Simulation summary

formula & system & theory & remark & result \\
\hline
diamond cubic silicon & substitutional gold dopant adjacent to the fluorine interstitial, net spin 2 μB at charge 0 and 1 μB at charge -1 & DD-r2SCAN & it has rearranged away from the named sites; the spin is unsure; such values missed their lab check & E$_{em}$ for electron capture at q = 0 (vertical, if radiative) 0.10 eV; vertical electron photoionization energy of the defect in charge state -1 0.51 eV; vertical optical emission energy, defect to valence band, charge -1 before capture 0.64 eV; optical ionization energy (vertical) for hole detrapping from charge 0 1.05 eV \\
monoclinic hafnium oxide & zirconium dopant on a hafnium site adjacent to an oxygen monovacancy, on the O site with 4 Hf neighbours at a mean 2.20 Å, net spin 1 μB at charge +1 and 0 μB at charge 0, in a metastable form at charge +1 & HSE06 & such energies were too low in their lab check & E$_{em}$ for electron capture at q = +1 (vertical, if radiative) 1.10 eV; vertical electron photoionization energy of the defect in charge state 0 3.05 eV \\